* hydroxylated (-111) facet of m-HfO2 bearing 2.3 terminal and 2.3 bridging OH groups plus 2.3 adsorbed H2O per nm², C atom (in C5HF6O2; bonded to O and 2 C; one of 2 alike) of reacted hexafluoroacetylacetone (enol) (split into C5HF6O2 (on Hf) and H (on O)), surface concentration Γ = 0.76 nm⁻²: r2SCAN ΔSCF on r2SCAN+rVV10 geometries (remark: not checked against measurements; other products may be lower) initial-state part of the C 1s shift (relative to C bonded to O and 2 C in gaseous Hhfac, a mean over 2 such atoms) -0.65 eV
* bare Rh(111), C atom (in a molecule with no bond to the surface; bonded to 2 H, C and Ga; one of 3 alike) of intact adsorbed GaEt3, coverage 1.01 per nm²: r2SCAN ΔSCF on r2SCAN+rVV10 geometries (remark: not checked against measurements; at best metastable, as a reacted form is lower) initial-state part of the C 1s shift (relative to C bonded to 2 H, C and Ga in gaseous GaEt3, after adding the adsorbate-free surface's work function) 1.79 eV
* bare Ir(111), C atom (in C11H10Co2O5; bonded to H, C and 2 Co) of the adsorbed product of the step CCTBA → CO* + C11H10Co2O5* (CCTBA dissociates at its Co-C bond), coverage 0.98 per nm²: r2SCAN ΔSCF on r2SCAN+rVV10 geometries (remark: not checked against measurements; the product may have lower forms) initial-state part of the C 1s shift (relative to C bonded to H, C and 2 Co in gaseous CCTBA, after adding the adsorbate-free surface's work function) 0.69 eV
* clean (010)-oriented NiSi surface (Pnma convention, b shorter than a and c), C atom (bonded to H, 2 C and Mg; one of 5 alike) of adsorbed MgCp2 (with a ligand detached from its metal), surface concentration Γ = 0.89 nm⁻²: r2SCAN ΔSCF on r2SCAN+rVV10 geometries (remark: not checked against measurements; the thin slab distorts; the surface is metastable, as it has a lower form; partly dissociated, with a bond stretched by over 18%; at best metastable, as a reacted form is lower) initial-state part of the C 1s shift (relative to C bonded to H, 2 C and Mg in gaseous MgCp2, after adding the adsorbate-free surface's work function) 0.70 eV
* SiO2-covered 4H-SiC(1-100), C atom (bonded to 4 Si at 1.84 to 1.89 Å; 1.9 Å from the defect's centre; 0.3 Å into the 4H-SiC from the interface) at a Si dangling bond (backed by three C) (charge 0; spin moment 1 μB; 0.3 Å into the 4H-SiC from the interface) in a stack: PBEsol ΔSCF on HSE06 geometries (remark: atoms' shifts narrowly missed their lab check; one small model of the interface) C 1s binding-energy shift excluding final-state screening, vs. the same atom with no defect 0.11 eV, core-hole screening contribution to the C 1s shift with respect to the same atom in the absence of the defect -0.09 eV
* hydroxylated α-Al2O3(0001), with 15.3 bridging OH per nm², C atom (in C4H12NSi; bonded to 3 H and N; one of 2 alike) of the adsorbed product of the step O-H* + SiMe2(NMe2)2 → O-SiMe2(NMe2)* + HNMe2, coverage 0.73 per nm²: r2SCAN ΔSCF on r2SCAN+rVV10 geometries (remark: not checked against measurements; the product may have lower forms) C 1s BE shift (initial-state only, vs. C bound to 3 H and N in (Me2N)2SiMe2 gas) -0.10 eV
* TiN(111), with a full layer of O in the places of the next N, and H on one O in three, C atom (in C2H6Al; bonded to 3 H and Al; C-Al 1.99 Å) of the adsorbed product of the step O-H* + AlMe3 → O-AlMe2* + CH4, coverage 1.08 per nm²: r2SCAN ΔSCF on r2SCAN+rVV10 geometries (remark: not checked against measurements; an idealized termination; the product may have lower forms) initial-state part of the C 1s shift (relative to C bonded to 3 H and Al in gaseous AlMe3, after adding the adsorbate-free surface's work function) -0.48 eV
* bare W(110) slab, C atom (bonded to 3 H and C; one of 2 alike) of intact adsorbed iPrOH, surface concentration Γ = 0.88 nm⁻²: r2SCAN ΔSCF on r2SCAN+rVV10 geometries (remark: not checked against measurements) initial-state part of the C 1s shift (relative to C bonded to 3 H and C in gaseous iPrOH, a mean over 2 such atoms, after adding the adsorbate-free surface's work function) 1.51 eV